Calculated properties

With r²SCAN on HSE06 geometries, we obtain for F on O's site next to Y on Hf's site in monoclinic HfO2 (P21/c) (charge +1, spin 1/2, on the O site with 3 Hf at a mean 2.08 Å, about C1 symmetry, nucleus: F with 2 Hf at 2.11 to 2.26 Å and 1 Y at 2.23 Å, part of the defect, 2.82 Å from the atom with the most spin) a net unpaired spin inside the atomic Voronoi polyhedron of 0.001 electrons.
With r²SCAN on HSE06 geometries, we obtain for Co on Si's site in 3C-SiC (F-43m) (3C polytype, charge -1, spin 2, about D2d symmetry, nucleus: C with 4 Si at 1.88 to 1.89 Å, 3.61 Å from the atom with the most spin, mean of 8 alike) a net unpaired spin inside the atomic Voronoi polyhedron of 0.003 electrons.